Simulation summary

Calculations on the (110) surface plane of barium fluoride Ba$_2$F$_5$ (#72) (F-terminated, with Ba beneath) with r2SCAN yield a work function of 6.49 eV.